We ran PBEsol on ZrN (space group P-62m) (+1.2% biaxial strain in the (0001) plane) (remark: without LO-TO splitting) and found that its top zone-centre optical mode is 652 1/cm.
We ran r²SCAN on Ca2PtGaO6 (space group R-3) (at 16 GPa) (remark: without LO-TO splitting) and found that its top zone-centre optical mode is 833 1/cm.
We ran PBEsol on ordered NaMg0.5Cd0.5As (space group P-4m2) (remark: without LO-TO splitting) and found that its top zone-centre optical mode is 269 1/cm.
When Sc3CoAl3Ge2 (space group P-62m) is calculated with PBEsol (remark: without LO-TO splitting), the top zone-centre optical mode is 387 1/cm.
When WNi3 (space group Pm-3n) is calculated with EAM (force field) (remark: without LO-TO splitting), the top zone-centre optical mode is 359 1/cm.
We ran PBEsol on Ti3MnFe2 (space group P4/mmm) (at 4 GPa) (remark: without LO-TO splitting) and found that its top zone-centre optical mode is 379 1/cm.
We ran rev-vdW-DF2 on LiSeSbS (space group Pm) (remark: without LO-TO splitting) and found that its top zone-centre optical mode is 325 1/cm.
When K2GeBr4 (space group C2/m) is calculated with PBEsol (remark: without LO-TO splitting), the top zone-centre optical mode is 155 1/cm.